Zn3Mn2Ta4O16 in P1 by r2SCAN meta-GGA => shear modulus μ 44 GPa, Young modulus 119 GPa
La27Pt17Cu in P1 by r2SCAN meta-GGA => average volume per atom 27.9 Å3/atom